| formula | symmetry | case | functional | remark | result |
|---|---|---|---|---|---|
| strontium gallium arsenide (SrGa<sub>2</sub>As<sub>2</sub>) | No. 194 | - | Meep, on r²SCAN with the gap of HSE06 | - | WGP extinction ratio at 365 nm 47.9 dB; transmission of the wire grid at 365 nm 55 % |
| scandium iridium silicide (ScIrSi) | No. 62 | - | Meep, on r²SCAN | - | WGP extinction ratio at 365 nm 33.0 dB; transmission of the wire grid at 365 nm 64 % |
| tantalum vanadium iridium silicide (TaVIr<sub>2</sub>Si<sub>2</sub>) | No. 115 | - | Meep, on r²SCAN with the gap of HSE06 | - | WGP extinction ratio at 365 nm 48.7 dB; transmission of the wire grid at 365 nm 60 % |
| Ni-Pt compound Ni<sub>3</sub>Pt<sub>13</sub> | No. 38 | - | Meep, on r²SCAN | - | WGP extinction ratio at 365 nm 25.8 dB; transmission of the wire grid at 365 nm 70 % |
| niobium diphosphide | No. 12 | - | Meep, on r²SCAN | - | WGP extinction ratio at 365 nm 50.5 dB; transmission of the wire grid at 365 nm 58 % |
| thallium lanthanum tin selenide (TlLaSn<sub>3</sub>Se<sub>5</sub>) | No. 160 | - | Meep, on r²SCAN with the gap of HSE06 | - | WGP extinction ratio at 365 nm 43.3 dB; transmission of the wire grid at 365 nm 62 % |
| CuGe<sub>3</sub>Si | No. 164 | gap: HSE06, wavelength: 365, period: 100, width: 27, height: 150 | Meep, on r²SCAN | - | WGP extinction ratio at 365 nm 45.4 dB; transmission of the wire grid at 365 nm 67 % |
| nickel platinum oxide (NiPtO<sub>2</sub>) | No. 53 | - | Meep, on r²SCAN+U with the gap of HSE06 | - | WGP extinction ratio at 365 nm 14.0 dB; transmission of the wire grid at 365 nm 76 % |
| Sc-Hf-Tc-Al compound Sc<sub>4</sub>Hf<sub>2</sub>Tc<sub>3</sub>Al<sub>3</sub> | No. 123 | - | Meep, on r²SCAN | - | WGP extinction ratio at 365 nm 35.7 dB; transmission of the wire grid at 365 nm 65 % |
| Ta-W-Re-Au compound Ta<sub>8</sub>WRe<sub>3</sub>Au<sub>12</sub> | No. 99 | - | Meep, on r²SCAN | - | WGP extinction ratio at 365 nm 41.7 dB; transmission of the wire grid at 365 nm 63 % |
| Sr5Hf2Ta11Fe8Ru4Sb13S5 | P-4m2 | gap: HSE06, wavelength: 365, period: 100, width: 30, height: 150 | Meep, on r²SCAN | - | WGP extinction ratio at 365 nm 33.2 dB; transmission of the wire grid at 365 nm 64 % |
| Sc-Zr-Ru compound Sc<sub>2</sub>ZrRu<sub>3</sub> | No. 164 | gap: HSE06, wavelength: 365, period: 100, width: 30, height: 120 | Meep, on r²SCAN | - | WGP extinction ratio at 365 nm 38.8 dB; transmission of the wire grid at 365 nm 67 % |
| SrGe<sub>3</sub>Si<sub>4</sub> | No. 166 | - | Meep, on r²SCAN | - | WGP extinction ratio at 365 nm 52.7 dB; transmission of the wire grid at 365 nm 55 % |
| hexagonal tungsten carbide | No. 187 | - | Meep, on r²SCAN | - | WGP extinction ratio at 365 nm 54.6 dB; transmission of the wire grid at 365 nm 56 % |
| scandium cobalt silicide (ScCoSi<sub>3</sub>) | No. 65 | - | Meep, on r²SCAN | - | WGP extinction ratio at 365 nm 35.1 dB; transmission of the wire grid at 365 nm 64 % |
| CdSb<sub>2</sub>Se<sub>2</sub>S<sub>2</sub> | No. 166 | gap: HSE06, wavelength: 365, period: 100, width: 30, height: 150 | Meep, on r²SCAN+rVV10 with the gap of HSE06 | - | WGP extinction ratio at 365 nm 51.7 dB; transmission of the wire grid at 365 nm 58 % |
| Ga4BiSb3 | P-43m | - | Meep, on r²SCAN | - | WGP extinction ratio at 365 nm 55.2 dB; transmission of the wire grid at 365 nm 57 % |
| Li-Mg-Cd-Bi compound Li<sub>2</sub>MgCdBi<sub>2</sub> | No. 115 | gap: own, wavelength: 365, period: 100, width: 30, height: 150 | Meep, on r²SCAN+rVV10 | - | WGP extinction ratio at 365 nm 59.9 dB; transmission of the wire grid at 365 nm 57 % |
| La3Rh6Sb5 | Pmmn | - | Meep, on r²SCAN | - | WGP extinction ratio at 365 nm 22.5 dB; transmission of the wire grid at 365 nm 65 % |
| ScTaOs2 | Fm-3m | gap: HSE06, wavelength: 365, period: 100, width: 30, height: 150 | an index that was given by hand | with an index that was given by hand | WGP extinction ratio at 365 nm 47.4 dB; transmission of the wire grid at 365 nm 59 %; 365 nm refractive index (RI) of the film 4.06; film extinction coefficient at 365 nm 3.35 |
| Er-Sc-Zr-Ru compound ErScZr<sub>2</sub>Ru<sub>4</sub> | No. 123 | - | Meep, on r²SCAN | - | WGP extinction ratio at 365 nm 49.3 dB; transmission of the wire grid at 365 nm 60 % |
| Hf<sub>4</sub>Sb<sub>3</sub>Te<sub>5</sub> | No. 25 | - | Meep, on r²SCAN | - | WGP extinction ratio at 365 nm 40.9 dB; transmission of the wire grid at 365 nm 62 % |
| Bi2GeSe4 | R-3m | - | Meep, on r²SCAN+D4 with the gap of HSE06 | - | WGP extinction ratio at 365 nm 39.8 dB; transmission of the wire grid at 365 nm 70 % |
| Sc<sub>3</sub>TiRh<sub>4</sub>SbTe<sub>3</sub> | No. 215 | gap: HSE06, wavelength: 365, period: 100, width: 30, height: 150 | Meep, on r²SCAN with the gap of HSE06 | - | WGP extinction ratio at 365 nm 39.9 dB; transmission of the wire grid at 365 nm 63 % |
| Ta2W3Si10 | I4/mmm | gap: HSE06, wavelength: 365, period: 100, width: 26, height: 150 | Meep, on r²SCAN | - | WGP extinction ratio at 365 nm 54.6 dB; transmission of the wire grid at 365 nm 68 % |
| Ni2Pd3O8 | R-3m | - | Meep, on r²SCAN+U with the gap of HSE06 | - | WGP extinction ratio at 365 nm 3.4 dB; transmission of the wire grid at 365 nm 91 % |
| Re<sub>6</sub>CN | No. 187 | - | Meep, on r²SCAN | - | WGP extinction ratio at 365 nm 36.3 dB; transmission of the wire grid at 365 nm 65 % |
| magnesium bismuth nitride (Mg<sub>3</sub>BiN) | No. 194 | - | Meep, on r²SCAN with the gap of HSE06 | - | WGP extinction ratio at 365 nm 55.7 dB; transmission of the wire grid at 365 nm 59 % |
| NaCl-type yttrium antimonide | - | - | Meep, on r²SCAN | - | WGP extinction ratio at 365 nm 27.2 dB; transmission of the wire grid at 365 nm 66 % |
| calcium aluminum antimonide (Ca<sub>3</sub>AlSb<sub>3</sub>) | No. 62 | - | Meep, on r²SCAN with the gap of HSE06 | - | WGP extinction ratio at 365 nm 46.5 dB; transmission of the wire grid at 365 nm 61 % |
| platinum vanadium oxide (Pt<sub>7</sub>VO<sub>16</sub>) | No. 12 | gap: HSE06, wavelength: 365, period: 100, width: 30, height: 150 | Meep, on r²SCAN+U with the gap of HSE06 | - | WGP extinction ratio at 365 nm 14.6 dB; transmission of the wire grid at 365 nm 74 % |
| NiO2 | R-3m | gap: G0W0, wavelength: 365, period: 100, width: 30, height: 150 | Meep, on r²SCAN+U with the gap of G0W0 from r²SCAN | - | WGP extinction ratio at 365 nm 51.8 dB; transmission of the wire grid at 365 nm 59 % |